We ran LAK on r²SCAN geometries on ZnO (P63mc) with Mo on 2.78% of the Zn sites (1.2×10²¹ cm⁻³) (periodic array of neutral dopants, at the undoped r2SCAN lattice, site symmetry 3m, no spin-orbit coupling) (remark: not checked against measurements) and found that its molybdenum character of the conduction band edge is 1.7 % and its CBM spin splitting (minority − majority) is 0.029 eV.